formula, space group, system, theory, result
TlSn2Cl5, I4/mcm, -, r2SCAN + SOC, valence-band spin splitting 0.00 meV; valence-band spin-splitting coefficient α 0.00 eV Å; CB spin splitting 0.00 meV; conduction-band spin-splitting coefficient α 0.00 eV Å
olivine-type Mg2SiS4, Pnma, -, r²SCAN, bulk modulus B_0 60 GPa
Mg7Ba2, R-3m, -, r²SCAN, Ba 5d PDOS at E_F (states/eV/Ba atom) 1.30
Cs2KRuF6, Fm-3m, -, r²SCAN, net spin moment 0.1 μB/atom
Sr6MgSi2, Immm, -, r²SCAN, Si–Si nearest-neighbor distance 2.47 Å; minimum Sr–Si interatomic distance 3.22 Å; minimum Sr–Mg interatomic distance 3.52 Å
aluminium tantalate (AlTaO4), C2/m, -, r2SCAN shifted to the HSE06 gap, long-wavelength limit of the optical refractive index n_∞ 1.89; optical permittivity ε_opt 3.58; n(589 nm) 1.92; Δn (long-wavelength limit) 0.064; Δn at 589 nm 0.067; V-number 44
PtZrMg2, Cmcm, -, r²SCAN, reflectivity for light of wavelength 450 nm 48 %; reflectivity for light of wavelength 550 nm 47 %; reflectivity for light of wavelength 633 nm 52 %; reflectivity for light of wavelength 650 nm 54 %
Al4Ir2Y, Pnma, 193Ir Mössbauer resonance, r²SCAN, average Mössbauer isomer shift (IS) referenced to iridium metal 1.20 mm/s
Ca2AgIn5, I4/mmm, -, r²SCAN, spectral width of the hyperbolic regime 0.00 eV; average interband ε₂ between 800 and 2500 nm 55
AmFeBaNaO6, F-43m, -, HSE, theoretical energy band gap 1.6 eV
NiSrP2, Cmcm, -, r²SCAN, bare conduction-electron plasma energy E_p 3.95 eV; lowest principal unscreened plasma frequency 2.29 eV; lowest plasmon frequency 15.89 eV; plasmonic FOM (−Re ε/Im ε) at 633 nm 0.03; absorptance averaged over the solar spectrum in the opaque limit 45 %; visible light transmittance of a 10 nm film 40 %
ReRbCl4, Cmcm, -, r2SCAN+rVV10, CBM effective mass 9.00 m_0